Simulation summary

At the r2SCAN level, beryllium telluride in F-43m, no. 216 (in tension along [111], other stresses relaxed) shows a small-strain Young's modulus of 121 GPa.
At the r2SCAN level, germanium(II) telluride in R3m, no. 160 (polar rhombohedral structure, in tension along [2-1-10], other stresses relaxed) shows a small-strain Young's modulus of 65 GPa.
At the r2SCAN level, platinum in Fm-3m, no. 225 (in tension along [100], other stresses relaxed) (remark: a lower, probably false magnetic state was set aside) shows a small-strain Young's modulus of 122 GPa.
At the r2SCAN level, dititanium nitride in P42/mnm, no. 136 (anti-rutile-type structure, in tension along [100], other stresses relaxed) shows a small-strain Young's modulus of 144 GPa.
At the r2SCAN level, carborundum in F-43m, no. 216 (in tension along [211], other stresses relaxed) shows a small-strain Young's modulus of 492 GPa.